Crystal & Symmetry & Case & Method & Remark & Result & experiment \\
\hline
Rb2CuCl3 & I4/mmm & - & SCAN & - & me* 0.46 m_0 & - \\
Ta2MnOs & P4/mmm & - & DFT-PBEsol & - & atomic volume 15 A^3/atom & - \\
Rb3SbF6 & R3 & ε_biax = +1% in the (0001) plane & DFT-HSE06 & - & me* 1.86 m_0 & - \\
Sc3Co2Zn & P4/mmm & FM state & DFT-r2SCAN & - & formation energy per atom -0.4 eV atom⁻¹ & - \\
ordered Ga0.5Al0.5P0.5As0.5 & Pmm2 & - & evGW0@r2SCAN & - & computed minimum direct band gap 2.349 eV & - \\
MgSc2Ir & P4/mmm & ε_biax = -0.5% in the (110) plane & DFT-PBEsol & - & atomic volume 20 A^3/atom & - \\
Pt2CoAl4 & P4/mmm & - & WC & - & net magnetization 0.2 μB/atom & - \\
CHN5O3 & Cc & - & HSE06+D3 & doubtful & harmonic mean of the directional hole effective masses 4.854 m_0 & - \\
Ni2Pd4Cu3Sn3 & P3m1 & at 4 GPa & DFT-PBEsol & - & computed bandgap 0.0 eV & - \\
GeSn6C & R3m & at 8 GPa & DFT-r2SCAN & - & electronic density of states near the Fermi level (within about 0.2 eV) 0.303 states/eV per atom & - \\
TaV2C2 & P63/mmc & - & PET-OMat-S (machine-learned potential) & - & lowest zone-center optical phonon frequency (negative if imaginary) -68.91 cm⁻¹ & - \\
Hf2S & P6_3/mmc & +1.5% shear deformation between [0001] and [11-20] & DFT-PBEsol & - & electronic density of states near the Fermi level (within about 0.2 eV) 0.457 states/eV per atom; strain energy Es 1.403 meV/atom; tangential stress 1.579 GPa & - \\
ordered Ga0.6Al0.4As & I-4m2 & - & MS2 & - & computed bandgap 1.5 eV & Ga0.6Al0.4As (alloy, F-43m): band gap 1.92 eV (film, 296 K, band-edge photoluminescence peak energy, composition by AES) \\
Ru2CuAl3 & P4/mmm & - & optB88-vdW & - & formation energy per atom -0.6 eV atom⁻¹ & - \\
SrCrF6 & Fm-3m & - & DFT-r2SCAN & - & largest single-site spin moment (m_max) 1.779 Bohr magnetons & - \\
W2Pt2AlCu & P2_1/m & ε_biax = -1% in the (001) plane & DFT-r2SCAN & - & electronic density of states near the Fermi level (within about 0.4 eV) 0.481 states/eV per atom; strain energy Es 2.987 meV/atom; average of the two in-plane principal stresses (tension taken as positive) -3.543 GPa & - \\
Al2NAs & Pmma & in the Al2NP lattice & DFT-r2SCAN & - & computed bandgap 0.4 eV & - \\
CoAsO4 & C2/m & - & vdW-DF2 & - & formation energy per atom -1.0 eV atom⁻¹ & - \\
Co2Pd2Cu3 & Imm2 & -1% uniaxial strain along [100] & DFT-PBEsol & - & a-axis lattice constant 2.589 Å; lattice parameter b 3.616 Å; cell length c 18.10 Å; mass density 10.22 g/cc; nearest-neighbor distance averaged over all atoms 2.529 Å; shortest bond length from Pd to its first coordination sphere 2.546 Å & - \\
Ba2Mo2NO5 & P4/mmm & - & MACE-MPA-0 (machine-learned potential) & - & second-order elastic constant C44 61.07 GPa; VRH Poisson's ratio 0.308; longitudinal acoustic velocity (polycrystalline average) 5.564 km/s; isotropic aggregate VS 2.930 km/s; Debye temperature ΘD from the average sound velocity 402.8 K & - \\
ZrPd5Ga & P4/mmm & -2% uniaxial deformation along [001] & HISS & - & electronic density of states near the Fermi level (within about 0.2 eV) 0.140 states/eV per atom; tension-positive uniaxial stress -3.287 GPa & - \\
ordered Mg0.5Hg0.25Zn0.25S & R3m & R3m-ordered, unlike-pair fraction 10% & PET-OMat-S (machine-learned potential) & - & atomic volume 23 A^3/atom & - \\
ordered W0.75Mo0.25O3 & I4mm & - & Hartree-Fock & doubtful & extinction coefficient κ (λ = 589 nm) 0.000 & - \\
SnCl2F & I4/mmm & in the PbCl2F lattice & GW (G0W0 from HSE06) & - & computed bandgap 4.1 eV & - \\